DFT results

Compound	Symmetry	Theory	Electronic permittivity by r2SCAN	experiment
LuLiO<sub>2</sub>	R-3m	r²SCAN	3.69	-
Sr<sub>6</sub>N<sub>3</sub>ICl<sub>2</sub>	P-3m1	r²SCAN	4.54	-
Mg(ClO<sub>4</sub>)<sub>2</sub>·4H<sub>2</sub>O	C2/m	r²SCAN	2.21	-
AlBaLiF<sub>6</sub>	P-31c	r²SCAN	2.02	-
P<sub>2</sub>O<sub>5</sub>	I2<sub>1</sub>3	r²SCAN	2.02	-
Ga<sub>2</sub>S<sub>3</sub>	R3m	r²SCAN	5.96	Ga2S3 (γ, F-43m): electronic permittivity = 5.8 (298 K, infrared reflectivity)
cubic TlGeBr<sub>3</sub>	-	r²SCAN	9.54	-
Th<sub>3</sub>Bi<sub>2</sub>O<sub>8</sub>I<sub>2</sub>	I4/mmm	r²SCAN	5.83	-
Be<sub>4</sub>CdTe<sub>5</sub>	I-4	r²SCAN	7.12	-
RaBaSiS4	Pnma	r²SCAN	4.52	-
In<sub>3</sub>Ru	P4<sub>2</sub>/mnm	r²SCAN	21.76	-
Sr2(HSO4)2(SO4)	C2/c	r²SCAN	2.55	-